First-principles data

AlNaSTe in I212121, No. 24 was studied in GGA-PBEsol, where its density equals 3.260 g/cm³, its mean distance to the nearest neighbour equals 2.493 Å, its lattice constant a equals 6.475 Å, its lattice constant b equals 6.900 Å, its lattice constant c equals 9.561 Å and its mean distance from the Na site to its 4 nearest neighbours equals 2.968 Å.